| Crystal | Space group | Method | Result |
|---|---|---|---|
| Rb3NpO4(OH)2·3H2O | C2/c | r²SCAN | mean onsite force constant of the rubidium atoms 35 N/m; mean onsite force constant of the neptunium atoms 896 N/m; mean onsite force constant of the oxygen atoms 322 N/m; mean onsite force constant of the hydrogen atoms 244 N/m |
| ordered Mg0.4Cd0.2Zn0.4S | I-4m2, #119 | r²SCAN | mean onsite force constant of the magnesium atoms 118 N/m; mean onsite force constant of the cadmium atoms 104 N/m; mean onsite force constant of the zinc atoms 102 N/m; mean onsite force constant of the sulfur atoms 136 N/m |
| BiSr4NTe | I4mm, #107 | r2SCAN+rVV10 | mean onsite force constant of the strontium atoms 74 N/m; mean onsite force constant of the bismuth atoms 65 N/m; mean onsite force constant of the nitrogen atoms 103 N/m; mean onsite force constant of the tellurium atoms 52 N/m |
| CsMnCl3 | R-3m | r2SCAN+U+rVV10 | mean onsite force constant of the cesium atoms 25 N/m; mean onsite force constant of the manganese atoms 89 N/m; mean onsite force constant of the chlorine atoms 56 N/m |